When Y2LuScO6 [P3m1] (+0.75% biaxial strain in the (0001) plane) is calculated with PBE, the lattice constant a is 3.611 Å, the length of lattice vector c is 11.48 Å, the calculated density is 6.324 g/cm³, the ⟨d_NN⟩ is 2.224 Å, the shortest Y–neighbor distance in the first coordination shell is 2.167 Å and the longest center-to-vertex distance in the Y coordination polyhedron is 2.599 Å.
We ran PBEsol on CuFeTa2O7 [C2] (remark: doubtful) and found that its lattice constant a is 6.513 Å.
We ran PBE on a sheet of In3GaSe3S and found that its lattice constant a is 3.962 Å, its cell length b is 6.873 Å, its ⟨d_NN⟩ is 2.563 Å, its vertical distance between the top and bottom atoms is 5.302 Å, its shortest Ga–neighbor distance in the first coordination shell is 2.501 Å and its longest center-to-vertex distance in the Ga coordination polyhedron is 2.668 Å.
We ran PBE on Ti2YScO6 [P3m1] (at 3 GPa) and found that its lattice constant a is 3.408 Å, its length of lattice vector c is 11.11 Å, its calculated density is 4.838 g/cm³, its ⟨d_NN⟩ is 2.104 Å, its shortest Ti–neighbor distance in the first coordination shell is 1.999 Å and its longest center-to-vertex distance in the Ti coordination polyhedron is 2.069 Å.